Simulation summary

Ta₂Cu₃Tl₃S₈ in C2, #5 | r2SCAN+rVV10 | n(S 3p) per atom summed over filled states: 4.6 | centre of gravity of the occupied S 3p states with respect to the top of the valence band: -2.94 eV